We ran PBE0-D3(BJ)/SMD//B3LYP-D4 with no outer waters and a literature proton hydration energy on Mn(C6H6O7)(H2O)3(aq) + H2O = Mn(C6H5O7)(H2O)4⁻ + H⁺ (ligand, in any protonation state: citrate) (remark: the same calculation in ωB97M-V/SMD missed its lab check; the method's mean absolute error on like measurements is 4.1 log units) and found that its acid dissociation exponent at 25 °C is 10.5.

When the etch step (*N)SiF3 + H(g) → *N• + SiHF3(g) (H• breaking the last Si-N back bond, from the Si side; once the site has reacted with 2 HF) on β-Si3N4(0001) with 6.0 NH2 and 6.0 NH per nm² (1.50 nm² cell) is calculated with HSE06-D3(BJ)//r²SCAN+rVV10 (remark: this method missed its lab check on barriers; a lower path may exist; any barrier to the etchant's arrival is left out; semilocal DFT tends to lower or remove radicals' barriers; the saddle covers only a later part of the step; the saddle covers only part of the step), the backward activation energy Ea,b (adsorbed products as reference) is 0.36 eV.

We ran HSE06 hybrid DFT on a complex of chlorine at the carbon position and titanium at the silicon position in 4H-silicon carbide (4H host, 0 charge state, spin-1/2 center at quasi-cubic C and Si sites, symmetry close to Cs) (remark: the ground state is unsure) and found that its integrated spin density summed over all C sites is 0.10 electrons, its integrated spin density summed over all Cl sites is 0.03 electrons, its integrated spin density summed over all Si sites is 0.10 electrons and its integrated spin density summed over all Ti sites is 0.77 electrons.

When an interstitial bromine atom in rutile germania (minimum-energy geometry along the jump path) is calculated with r2SCAN meta-GGA (remark: not checked against measurements), the relaxation volume for q = +1, EF at the VBM is 25.9 Å³ and the relaxation volume ΔV_rel of the +1 charge state, Fermi energy at the conduction band edge is 34.1 Å³.

We ran r2SCAN meta-GGA on Ni replacing Ti at the peak of the γ-surface path for a 1/3[-12-10] displacement on (10-10) in titanium (P63/mmc, #194) (remark: this method probably overstates the magnetism) and found that its magnetic moment of Ni at the site nearest the fault plane is 0.23 Bohr magnetons and its m_Ni away from the fault (bulk-like site) is 0.02 Bohr magnetons.

We ran PBEsol on r²SCAN+rVV10 geometries on perovskite BaTiO3 with 1 Mg for Ti and 2 Nb for Ti in 8 formula units (lowest arrangement found, stress-free, space group Cm, pseudocubic axes a ≤ b ≤ c) (remark: this method missed its lab check) and found that its electronic dielectric constant along a is 5.63, its relative permittivity at optical frequencies for E ∥ b is 5.55 and its optical permittivity ε∞ along c is 5.55.

When a gallium vacancy in zincblende gallium(III) phosphide (F-43m, #216) (total magnetic moment 2 μB for q = -1 and 1 μB for q = -2) is calculated with HISS (remark: such values missed their lab check), the vertical emission energy for radiative capture of an electron by the defect in charge state -1 is 1.10 eV, the vertical electron photoionization energy of the defect in charge state -2 is 1.75 eV, the vertical emission energy for radiative capture of a hole by the defect in charge state -2 is 0.79 eV and the vertical optical ionization energy, hole to the valence band, initial charge state -1 is 1.44 eV.

When an O atom (bonded to 3 In and 1 Ga; 3.11 Å from the defect) at interstitial H (charge +1; as a hydroxyl; nearest metals In at 2.5 Å, In at 2.6 Å, In at 2.8 Å, Ga at 2.8 Å and In at 3.1 Å) in amorphous In-Ga mixed oxide with a molar In-to-Ga ratio of 2:1 is calculated with HSE06 on r²SCAN geometries (remark: such values missed their lab check; a learned potential made the glass), the oxygen-17 quadrupolar coupling C_Q is 4.45 MHz.

When extra H atom at an interstitial site near the amorphous La2O3/amorphous SiO2 interface (depth 1.6 Å in a-La2O3 from interface 1, q = +1: 1 La and 1 O neighbours, q = -1: 3 La neighbours, EF = E_VBM(a-La2O3), referenced to gas-phase H2) is calculated with HSE06 hybrid DFT (remark: one site in one model; its depth differs with its charge; not checked against measurements), the defect formation energy E_f for q = +1 is -3.00 eV.

We ran r2SCAN meta-GGA on a complex of one nitrogen vacancy and 2 fluorine atoms near the interface of Si3N4 on the polar surfaces of Al0.25Ga0.75N (1.2 Å into amorphous Si3N4 from interface 1 (metal-polar Al0.25Ga0.75N(0001)/Si3N4)) (remark: one site in one model; not checked against measurements) and found that its E_pass (vs. F2 molecules, EF at Al0.25Ga0.75N midgap, exothermic if negative) is -8.71 eV and its passivation reaction energy (negative if exothermic) from 2 HF, releasing H2 (Fermi level at mid-gap of Al0.25Ga0.75N) is -3.08 eV.

We ran r2SCAN meta-GGA on Zn substituting for Al at the As core of a 90° Shockley partial in aluminum arsenide (F-43m, #216) (Burgers vector 1/6⟨112⟩, line along ⟨110⟩, glide plane (111), core structure: glide set, with the double-period reconstruction, one defect per 16.1 Å of line) (remark: this method missed its lab check in Si; includes the potential of a charged line, which depends on the cell) and found that its Eb to the dislocation (q = -1, Eb > 0 attractive) is 0.66 eV.

When the gas-phase protolysis RhCl3 + HN(CH3)2 → Rh(N(CH3)2)Cl2 + HCl is calculated with PBE0-D3(BJ)//ωB97X-D3(BJ) (remark: the same calculation in ωB97M-V missed its lab check on transition metals' reaction enthalpies; a ground state's spin is unsure), the ΔH_rxn at 298 K is -54.1 kJ mol⁻¹.

We ran B3LYP-D4/C-PCM with 12 explicit outer waters on aqueous [Cu(C4H5NO4)(H2O)2] (square pyramidal, doublet, ligand bound by 1 amine N and 2 carboxyl O; ligand, in any protonation state: L-aspartate) and found that its average bond distance between Cu and the amine N of the ligand is 1.996 Å, its mean coordination bond length ⟨Cu–O(carboxyl)⟩ is 2.152 Å, its mean Cu–O(aqua) distance is 1.998 Å, its number of H-bonds donated to outer-shell waters is 5 and its nHB accepted from outer-shell waters is 7.

When Ge_3≡Ge• plus SH near the Ge(001) interface with Al2O3 (depth 0.5 Å in the Ge, lower (001) face against Al2O3, interface 2) is calculated with r2SCAN meta-GGA (remark: one site in one model; shallow levels aren't counted; a lower structure may be missing), the single stable charge state over the full range of EF in the Ge gap is 0.00 e.

We ran HSE06 ΔSCF on HSE06+D3(BJ) geometries on an O atom (bonded to 4 Hf at 2.07 to 2.34 Å; 2.4 Å from the defect's centre; 6.1 Å into the amorphous HfO2 from the other interface) at an O vacancy (charge 0; 6.2 Å into the amorphous HfO2 from the interface) in a stack of single-layer WS2 with an amorphous HfO2 overlayer (remark: atoms' shifts narrowly missed their lab check; one small model of the interface) and found that its ΔBE (O 1s, same atom, with defect minus without) is -0.03 eV.

When splitting of CHCCCHCHC* into CCHCHC* and CHC* on the (211) face of rhodium with preadsorbed oxygen at 5.6 × 10¹⁴ cm⁻² (1.07 nm² surface supercell) is calculated with harmonic transition-state theory on r²SCAN+rVV10//rev-vdW-DF2 (remark: the same calculation in rev-vdW-DF2 missed its lab check on clean surfaces' barriers; the layer rearranges into a higher form than its reference, and a lower one may exist; the search may have missed a lower arrangement of the layer; the slab's lower magnetic state isn't used), the log10(kf/s⁻¹) at 200 °C is 2.1, the log10(kf/s⁻¹) at 300 °C is 4.1, the log10(kf/s⁻¹) at 400 °C is 5.5 and the log₁₀(k_−1/s⁻¹), reverse step, per site with θ = 1 for each reacting adsorbate, T = 300 °C is -0.9.

We ran ωB97M-V//r²SCAN+rVV10 on the reaction O-Sb(OEt)2* + Sb(SiMe3)3 → O-Sb(OEt)(Sb(SiMe3)2)* + SiMe3(OEt) (ligand swap with a co-reactant; following O-H* + Sb(OEt)3 → O-Sb(OEt)2* + EtOH; the grafted Sb is bonded to one O of the surface) on α-cristobalite SiO2(101) terminated by 4.9 non-geminal single silanol groups per nm² (surface cell area 1.63 nm²) (remark: not checked against measurements) and found that its activation energy from the adsorbed state is 1.41 eV, its ΔE‡ measured from the infinitely separated reactants is 0.43 eV and its energy barrier of the reverse surface reaction, from adsorbed products is 0.95 eV.

We ran LAK on r²SCAN geometries on an O atom (bonded to 3 Ga at 1.86 to 2.02 Å) in Ga2O3 with an amorphous structure (pristine structure from quench run 8) (remark: such values missed their lab check; a learned potential made the glass) and found that its oxygen-17 quadrupolar coupling C_Q is 4.61 MHz.

When the elementary step AlF2* → AlF* + F* at the Al/Ru-terminated (110) surface of RuAl is calculated with harmonic transition-state theory on rev-vdW-DF2 (remark: this method missed its lab check on barriers), the log10(kf/s⁻¹) at 200 °C is 8.3, the log10(kf/s⁻¹) at 300 °C is 9.1, the log10(kf/s⁻¹) at 400 °C is 9.7 and the log₁₀(k_−1/s⁻¹), reverse step, per site with θ = 1 for each reacting adsorbate, T = 300 °C is 12.3.

We ran transition-state theory on rev-vdW-DF2 on a single O atom adsorbed on monolayer 1T-PtS2 (remark: the same calculation in r2SCAN+rVV10 missed its lab check on barriers; the prefactor is assumed, and may be tenfold off) and found that its per-path rate constant for hopping in the lowest-barrier direction at 25 °C is 2.6e-26 s⁻¹, its per-path rate constant for hopping in the lowest-barrier direction at 100 °C is 1.7e-18 s⁻¹, its per-path rate constant for hopping in the lowest-barrier direction at 250 °C is 1.5e-09 s⁻¹ and its per-path rate constant for hopping in the lowest-barrier direction at 400 °C is 0.00014 s⁻¹.

We ran HISS on selenium at the oxygen position in monoclinic zirconium dioxide (on O bonded to 3 Zr at 2.09 Å on average, magnetization 0 μB per cell at charge +8 and 1 μB per cell at charge +7) (remark: it has rearranged away from the named sites; one charge is never the lowest (negative U); an unsure charge correction; one vibration describes it poorly; such values missed their lab check) and found that its Huang–Rhys factor S for relaxation in charge state +8 from the geometry of charge state +7 is 55, its ħω_eff, charge state q = +8, along the +8/+7 configuration coordinate is 40 meV, its Huang–Rhys factor S for relaxation in charge state +7 from the geometry of charge state +8 is 75, its ħω_eff, charge state q = +7, along the +8/+7 configuration coordinate is 28 meV and its emission FWHM at 0 K for electron capture in charge state +8 is 0.54 eV.

We ran PBEsol ΔSCF on r²SCAN+rVV10 geometries on a Co atom (bonded to 5 C and Co) of intact adsorbed dicobalt hexacarbonyl tert-butylacetylene on clean (010) face of orthorhombic NiSi (Pnma, shortest axis b) (adsorption density 0.44 nm⁻²) (remark: its lab check passed, but had no case like this; the thin slab distorts; the surface is metastable, as it has a lower form; partly dissociated, with a bond stretched by over 18%; its calibration, in a metal, may not carry over; a bond of the surface opens; less sure for a transition metal in a compound) and found that its Co 2p3/2 core-level binding energy (CLBE, Fermi-level reference, aligned to one measured peak) is 779.38 eV.

We ran ωB97M-V/SMD//B3LYP-D4 on the first saddle point for OH⁻-driven Si-Ge bond cleavage in Si(OH)3-GeH3, a cluster model for SiGe, with the N(CH3)4⁺ cation, in aqueous solution (3 further explicit waters, etchant at 1 mol/L, its parts already together, associative path; at this point: Si-O forms) and found that its bond order (Wiberg) of the Si–Ge linkage to the departing fragment is 0.86, its IAO-derived charge of the silicon center is 1.56 e, its IAO charge q(Ge) of the leaving atom is 0.10 e and its WBI of the forming Si–O bond is 0.19.

When GaAlAs2 (P-4m2) with Mg on 6.25% of the Al sites (6.8×10²⁰ cm⁻³) (ordered alloy, periodic array of neutral dopants, at the undoped r2SCAN lattice, no spin-orbit coupling) is calculated with LAK on r²SCAN geometries (remark: the same calculation in HSE06 missed its lab check), the calculated doping-induced band gap change between the host-like band edges is -0.034 eV.